{"compound": "oxygen on Nb(110)", "method": "BEEF-vdW (VASP)", "O adsorption energy at 1/4 ML [eV]": -4.72, "O adsorption energy from 1/4 to 1/2 ML [eV]": -4.47, "O adsorption energy from 1/2 to 1 ML [eV]": -3.68, "change in work function at 1/4 ML [eV]": -0.0043}
{"compound": "O_ads on Ru/Os(0001) capped with one monolayer of Ir", "method": "BEEF-vdW (Quantum ESPRESSO)", "O adsorption energy at 1/4 ML [eV]": -1.27, "O adsorption energy from 1/4 to 1/2 ML [eV]": -0.982, "O adsorption energy from 1/2 to 1 ML [eV]": -0.0403}
{"compound": "O* on the V monolayer of V/Os/Ni(111) with +4% applied strain", "method": "PET-MAD (a learned potential)", "O adsorption energy at 1/4 ML [eV]": -6.07, "O adsorption energy from 1/4 to 1/2 ML [eV]": -5.58, "O adsorption energy from 1/2 to 1 ML [eV]": -4.43, "upright O vibration at 1/4 ML [cm⁻¹]": 572}
{"compound": "O on Ni(111) under +2% strain", "method": "HSE06 (VASP)", "O adsorption energy at 1/4 ML [eV]": -2.14, "O adsorption energy from 1/4 to 1/2 ML [eV]": -0.928, "O adsorption energy from 1/2 to 1 ML [eV]": 0.737, "change in work function at 1/4 ML [eV]": 1.33}